When the (111) surface of CuNaSi (No. 62) is calculated with r²SCAN, the work function φ is 2.69 eV.
When the (11-26) surface of Ti3N (No. 167) is calculated with r²SCAN, the work function φ is 3.32 eV.
When the (100) surface of WCa3N3 (No. 63) is calculated with r²SCAN, the work function φ is 2.28 eV.
When the (211) surface of IrMo3 (No. 223) is calculated with r²SCAN, the work function φ is 4.53 eV.
When the (10-12) surface of MoVTi2C4 (No. 194) is calculated with r²SCAN, the work function φ is 4.24 eV.
We ran r²SCAN on the (110) surface of Al2Y6C (No. 225) and found that its work function φ is 3.27 eV.
When the (111) surface of Fe2MgAs2 (No. 13) is calculated with r²SCAN, the work function φ is 4.45 eV.
When the (100) surface of CsNdCuTe3 (Cmcm) is calculated with r2SCAN+rVV10, the work function φ is 4.30 eV.
We ran r²SCAN on the (12-35) surface of W4V (No. 166) and found that its work function φ is 4.21 eV.
We ran r²SCAN on the (011) surface of RhMg3Y (No. 11) and found that its work function φ is 3.35 eV.
When the (111) surface of WTi (No. 227) is calculated with PBEsol, the work function φ is 3.25 eV.
We ran r²SCAN on the (101) surface of Ti3LiO4 (No. 12) and found that its work function φ is 1.99 eV.